First-principles data

Task: estimate the HSE result for self-trapped holes (a peroxide at charge +2) in amorphous In-Ga oxide (In:Ga = 1:2) (on atoms within a few Å of an O site at the top of the valence band, originally bonded to Ga at 1.80 Å, In at 2.13 Å, In at 2.20 Å, Fermi level at the conduction band minimum, against the perfect film) (remark: a learned potential made the glass; not checked against measurements, and a related check on crystals missed; one site in one model).
Answer: formation energy (charge +2) 3.37 eV

Q: What does scalar-relativistic r2SCAN give for an isolated Mn⁰–Tc⁰ atom pair (pair potential normalized to the Coulomb repulsion of the bare nuclei, lowest electronic state obtained) (remark: not checked against measurements)?
A: The screening function (0.25 Å apart) is 0.176, the screening function (0.3 Å apart) is 0.138, the screening function (0.35 Å apart) is 0.108, the screening function (0.4 Å apart) is 0.0857, the screening function (0.45 Å apart) is 0.0690 and the screening function (0.5 Å apart) is 0.0561.

Q: What does r2SCAN on r2SCAN+rVV10 geometries give for a surface Ni atom (bonded to 4 Si, and to Se of the adsorbate; 0.2 Å above the adsorbate-free surface's top heavy atom) beside intact adsorbed H2Se on pristine (010) facet of Pnma NiSi (smallest lattice constant b) (surface coverage 0.89 nm⁻²) (remark: the thin slab distorts; the surface is metastable, as it has a lower form; at best metastable, as a reacted form is lower)?
A: The Bader charge of Ni (ground state) is -0.41 e and the Bader charge of Ni (with the core hole, counting its charge) is -0.03 e.

Q: What does r2SCAN+rVV10 give for the reaction N-H* + MoO2Cl2 → N-MoO2Cl* + HCl at a full inhibitor layer of benzotriazole (bound by benzotriazole + NH2* → C6H4N3* + NH3; 3.4 per nm²) on amorphous Si3N4 with 4.3×10¹⁴ cm⁻² NH2 and 4.3×10¹⁴ cm⁻² NH (1.16 nm² supercell) (remark: not checked against measurements; its edge-sharing tetrahedra may be unusually reactive; one patch of a glass that a learned potential made; other bonds change too; the slab has a lower form)?
A: The reaction energy (from the separated reactants to the separated products) is 0.46 eV.

Q: What does r2SCAN+rVV10 give for polar orthorhombic HfO2 (space group 29) with cation-site Ca at 3.12% and compensating O vacancies on 1.56% of the O sublattice ((001) film with εxx = εyy = 0% in the film plane, one Hf31CaO63 SQS supercell, all polar units switched together via the tetragonal phase) (remark: not checked against measurements)?
A: The switching barrier is 69.0 meV per formula unit, the energy of the reversed state relative to the start, with the dopants left in place is 17.2 meV per formula unit and the spontaneous polarization (half the charge switched along c) is 49.5 μC/cm².

Q: What does optB88-vdW//r2SCAN+rVV10 give for the reaction [C6H6N]* + MoCl5 → Cl* + [C6H6N]MoCl4 at a full inhibitor layer of aniline (bound by aniline + OH* → C6H6N* + H2O; 4.2 per nm²), less one molecule per cell, on a-HfO2 (6.7 OH/nm²) (1.19 nm² supercell) (remark: not checked against measurements; in the adsorbed product the ligand only bridges to the surface; one patch of a glass that a learned potential made)?
A: The reaction energy (from the separated reactants to the adsorbed products) is -1.23 eV.

Q: What does ωB97M-V/SMD//B3LYP-D4 give for the reaction H2O + In(OH)2(NHIn(OH)2(H2O))(H2O) → In(OH)2(NH2)(H2O) + In(OH)3(H2O) in water (1 M in pure H2O, no dissociation, no explicit solvent waters) (remark: checked against only a few measurements)?
A: The Gibbs energy of reaction at 25 °C is -6.6 kJ/mol and the electronic energy of reaction is 31.3 kJ/mol.

Task: estimate the transition-state theory on ωB97M-V//r2SCAN+rVV10 result for MoO2Cl2 adsorbed on a full inhibitor layer of butylphosphonic acid (bound by BuPO3H2 + OH* → PC4H10O3* + H2O; 3.4 per nm²), less one molecule per cell, on amorphous SiO2 with 4.1 OH per nm² (1.45 nm² cell) (remark: not checked against measurements; one patch of a glass that a learned potential made; the slab has a lower form; with estimated vibrations).
Answer: Arrhenius activation energy of molecular desorption (400 °C) 1.12 eV, log10 of the rate constant of molecular desorption in s⁻¹ (250 °C) 6.5, log10 of the rate constant of molecular desorption in s⁻¹ (400 °C) 8.9 and log10 of the rate constant of molecular desorption in s⁻¹ (550 °C) 10.4

Q: What does r2SCAN+rVV10 give for Al(CH3)2Cl/Ir(111) (clean surface) (non-dissociative adsorption, θ = 0.98 nm⁻²) (remark: this method missed its lab check; partly dissociated, with a bond stretched by over 18%)?
A: The adsorption energy (against half a free [AlMe2Cl]2 molecule) is -1.72 eV.

Task: estimate the r²SCAN result for the 10 O atoms (those within 4 Å of the defect) at an O vacancy holding one H (charge -1; as H on metal; the missing O was bonded to 2 Ga and 2 Zn; nearest metals Ga at 1.8 Å, Ga at 2.2 Å, Zn at 2.4 Å, Zn at 2.6 Å and Zn at 2.9 Å) in amorphous multicomponent oxide with In, Ga and Zn cations in a mole ratio of 1:3:6 (remark: not checked against measurements; a learned potential made the glass; metals trap two of the electrons, and in HSE06 such forms are almost never as stable as charge +1; without the cell's charged background, about 0.2 eV higher per unit of positive charge).
Answer: mean initial-state O 1s binding-energy shift (relative to the same atoms without the defect) -0.06 eV

Q: What does DD-PBE0 on HSE06 geometries give for gallium-site iron next to the nitrogen vacancy (FeGa–VN) in wurtzite GaN (space group P63mc, no. 186) (charge 0, spin 2, about Cs symmetry, nucleus: Fe with 3 N at 1.99 to 2.03 Å, part of the defect and with the most spin) (remark: transition-metal guests' couplings missed their lab check; the orbital term is left out, and may be large)?
A: The isotropic ⁵⁷Fe hyperfine coupling a is -10.4 MHz and the axial ⁵⁷Fe hyperfine coupling b (A∥ = a + 2b) is 5.34 MHz.

Q: What does r2SCAN+rVV10 give for tetragonal Hf0.5Zr0.5O2 in P42/nmc with Ge at 3.12% of the cation sites and uncompensated O vacancies at 1.56% of the O sites (relaxed lattice parameters and positions (zero stress), one Zr16Hf15GeO63 SQS, no configurational averaging) (remark: the tetragonal cell is distorted, and is tetragonal only on average)?
A: The effective coordination number of Ge is 3.0, the mean bond length of Ge is 1.927 Å, the effective coordination number of Hf is 6.5, the mean bond length of Hf is 2.126 Å, the effective coordination number of Zr is 6.6 and the mean bond length of Zr is 2.149 Å.